First-principles data

Q: What does rev-vdW-DF2 give for Si2H6* → 2 SiH3* on O-precovered Ru(10-15) (8.9 O/nm²) (1.35 nm² surface supercell) (remark: this method missed its lab check on clean surfaces' barriers; it may split as it lands; the layer rearranges into a higher form than its reference, and a lower one may exist; the search may have missed a lower arrangement of the layer)?
A: The activation energy from the adsorbed reactant is 0.49 eV.

Q: What does optB88-vdW//rev-vdW-DF2 give for the reaction Ir(Me-amd)(CO)2* → Ir(Me-amd)(CO)* + CO* on Ir(111) precovered with 11.2 Al per nm² (1.61 nm² cell, Me-amd: N,N'-dimethylacetamidinate) (remark: the same calculation in rev-vdW-DF2 missed its lab check on clean surfaces' barriers; the surface itself rearranges; an adsorbed state may be short-lived; the barrier may be far too high, as the path may not begin at the reactant's lowest pose; the search may have missed a lower arrangement of the layer)?
A: The activation energy from the adsorbed reactant is 1.65 eV.

Q: What does r²SCAN+rVV10//rev-vdW-DF2 give for the reaction Ta((CH3)3CN)(N(CH3)2)3* → Ta(CH3C(CH2)(CH3)N)(N(CH3)2)3* + H* on N-terminated ε-TaN(10-11) (remark: the same calculation in rev-vdW-DF2 missed its lab check)?
A: The activation energy from the adsorbed reactant is 0.35 eV and the saddle-point energy with respect to the gaseous reactant is -4.24 eV.

Q: What does r²SCAN+rVV10//rev-vdW-DF2 give for the surface step SiH3OC(CF3)(CHC(CF3)(O))* → SiH2OC(CF3)(CHC(CF3)(O))* + H* on the Rh(100) surface (remark: the same calculation in rev-vdW-DF2 missed its lab check; it probably has a faster way to split; the saddle is mainly another motion than the bond's breaking)?
A: The activation energy from the adsorbed reactant is 0.11 eV and the saddle-point energy with respect to the gaseous reactant is -3.28 eV.

Task: estimate the r²SCAN+rVV10//rev-vdW-DF2 result for the reaction Ti(N(CH3)2)2(NH3)Cl2* → Ti(N(CH3)2)2(NH2)Cl2* + H* on N/Ti-terminated TiN(100) (remark: the same calculation in rev-vdW-DF2 missed its lab check).
Answer: activation energy from the adsorbed reactant 1.34 eV

Task: estimate the r²SCAN+rVV10//rev-vdW-DF2 result for the reaction Ni(CH2CHCH2)(Cp)* → Ni(Cp)* + CH2CHCH2* on Ni-terminated δ-Ni2Si(100) (axes b < a < c) precovered with 5.7 CH3 per nm² (1.05 nm² cell) (remark: the same calculation in rev-vdW-DF2 missed its lab check on clean surfaces' barriers; the layer rearranges into a higher form than its reference, and a lower one may exist).
Answer: activation energy from the adsorbed reactant 1.48 eV and saddle-point energy with respect to the gaseous reactant 0.69 eV

Task: estimate the r²SCAN+rVV10//rev-vdW-DF2 result for the cyclo[C(CHCH2)CHCHCHCH]* → cyclo[C(CHCH)CHCHCHCH]* + H* step on NiSi(010) (mixed Ni/Si termination, axes b < a < c) (remark: the same calculation in rev-vdW-DF2 missed its lab check).
Answer: activation energy from the adsorbed reactant 1.74 eV

Task: estimate the RPBE//rev-vdW-DF2 result for the reaction Al(hfac)I2* → AlI2* + hfac* on Al/Cu-terminated θ-CuAl2(101) (hfac: hexafluoroacetylacetonate) (remark: DFT didn't follow the whole path; the reactant is unbound in this method, so this means little).
Answer: activation energy from the adsorbed reactant 0.58 eV

Q: What does r²SCAN+rVV10//rev-vdW-DF2 give for surface decomposition of Al(CH3)Cl2* to Al(CH3)Cl* + Cl* on the Al termination of Ni2Al3(10-11) (remark: the same calculation in rev-vdW-DF2 missed its lab check)?
A: The activation energy from the adsorbed reactant is 0.45 eV and the saddle-point energy with respect to the gaseous reactant is -2.02 eV.

Task: estimate the rev-vdW-DF2 result for the decomposition of adsorbed CH2CH to adsorbed CH2C and adsorbed H on silicon-terminated HfSi(210) (indexed with b < c < a) (remark: this method missed its lab check).
Answer: activation energy from the adsorbed reactant 0.84 eV

Q: What does r²SCAN+rVV10//rev-vdW-DF2 give for Mo(NH3)(PF3)5* dissociation to Mo(NH3)(PF3)4* + PF3* on β-Mo2N(001) (Mo/N termination) (remark: the same calculation in rev-vdW-DF2 missed its lab check; may include the slab's own magnetism; a lower path, on which other bonds change too, may exist; only an estimate, as no saddle converged)?
A: The activation energy from the adsorbed reactant is 1.22 eV.

Task: estimate the r²SCAN+rVV10//rev-vdW-DF2 result for the reaction Ru(chd)(CO)* → Ru(chd)* + CO* on Al/Ru-terminated RuAl(110) (chd: 1,3-cyclohexadiene) (remark: the same calculation in rev-vdW-DF2 missed its lab check; the slab's lower magnetic state isn't used).
Answer: activation energy from the adsorbed reactant 0.45 eV

Q: What does RPBE//rev-vdW-DF2 give for the reaction NiCp(NO)* → Ni(NO)* + (Cp)* on Ni(111) (remark: only an estimate, as no saddle converged)?
A: The activation energy from the adsorbed reactant is 1.37 eV and the saddle-point energy with respect to the gaseous reactant is 0.81 eV.

Task: estimate the RPBE//rev-vdW-DF2 result for the reaction ZrCpCl3* → Zr(cyclo[CCHCHCHCH])Cl3* + H* on Al-terminated D023-ZrAl3(110) (remark: further bonds break past the saddle).
Answer: activation energy from the adsorbed reactant 1.04 eV and saddle-point energy with respect to the gaseous reactant 0.89 eV

Q: What does RPBE//rev-vdW-DF2 give for surface decomposition of SiHF* to SiF* + H* on the Si termination of Mo5Si3(110) (remark: the barrier may be too low, as DFT didn't follow the whole path)?
A: The activation energy from the adsorbed reactant is 0.49 eV.

Q: What does r²SCAN+rVV10//rev-vdW-DF2 give for SiHCl3(a) → SiHCl2(a) + Cl(a) on Si-terminated C54-TiSi2(111) with 8.8 atoms/nm² of predeposited Si (1.36 nm² surface supercell) (remark: the same calculation in rev-vdW-DF2 missed its lab check on clean surfaces' barriers)?
A: The activation energy from the adsorbed reactant is 0.90 eV, the ETS − E(separately adsorbed products) is 1.47 eV and the saddle-point energy with respect to the gaseous reactant is 0.53 eV.

Q: What does r²SCAN+rVV10//rev-vdW-DF2 give for surface decomposition of CH2CCHCCH* to CH2CCHCC* + H* on the Al termination of NiAl(100) (remark: the same calculation in rev-vdW-DF2 missed its lab check)?
A: The activation energy from the adsorbed reactant is 1.32 eV and the saddle-point energy with respect to the gaseous reactant is -3.53 eV.

Q: What does r²SCAN+rVV10//rev-vdW-DF2 give for CF2C(OH)CHC(CF3)OH* → CF3C(O)CHC(CF2)OH* + H* on η2-CuAl(001) (Al/Cu-terminated, axis convention b < c < a) (remark: the same calculation in rev-vdW-DF2 missed its lab check)?
A: The activation energy from the adsorbed reactant is 0.71 eV and the saddle-point energy with respect to the gaseous reactant is -1.82 eV.

Q: What does r²SCAN+rVV10//rev-vdW-DF2 give for the reaction Sc(cyclo[C(CH2)CHCHCHCH])(MeCp)* → Sc(MeCp)* + cyclo[C(CH2)CHCHCHCH]* on Sc/Si-terminated ScSi(010) (axes c < a < b) (remark: the same calculation in rev-vdW-DF2 missed its lab check; DFT didn't follow the whole path)?
A: The activation energy from the adsorbed reactant is 1.72 eV.

Task: estimate the optB88-vdW//rev-vdW-DF2 result for Al(N(CH3)2)2(Cp)* → Al(N(CH3)2)(Cp)* + N(CH3)2* on the Al/Ir-terminated IrAl(110) surface (remark: the same calculation in rev-vdW-DF2 missed its lab check; an adsorbate's ring lies on the surface, and has nearly left its metal).
Answer: activation energy from the adsorbed reactant 1.13 eV

Q: What does RPBE//rev-vdW-DF2 give for the reaction SiH2Cl2* → SiHCl2* + H* on Co/Si-terminated CoSi(100) precovered with 3.4 CH2CHCH2 per nm² (1.17 nm² cell) (remark: the layer rearranges into a higher form than its reference, and a lower one may exist; an adsorbed state may be short-lived; it may split as it lands; the reactant is unbound in this method, so this means little)?
A: The activation energy from the adsorbed reactant is 0.20 eV.

Task: estimate the optB88-vdW//rev-vdW-DF2 result for the surface reaction CH3CH2I_ads → C2H5_ads + I_ads on Mo(110) with 5.3 × 10¹⁴ cm⁻² of preadsorbed I (1.12 nm² surface supercell) (remark: the same calculation in rev-vdW-DF2 missed its lab check on clean surfaces' barriers).
Answer: activation energy from the adsorbed reactant 0.62 eV and ΔEa,app (covered − clean), with gas-phase reference states 0.99 eV

Task: estimate the optB88-vdW//rev-vdW-DF2 result for the H-transfer step from adsorbed CHCHCHCHCHC to the Pt(111) surface, CHCHCHCHCHC* → CHCCHCHCHC* + H* (remark: the same calculation in rev-vdW-DF2 missed its lab check).
Answer: activation energy from the adsorbed reactant 0.81 eV

Q: What does RPBE//rev-vdW-DF2 give for H elimination from adsorbed CHOH to adsorbed COH on Si-terminated ZrSi2(021) (lattice axes c < a < b)?
A: The activation energy from the adsorbed reactant is 1.04 eV.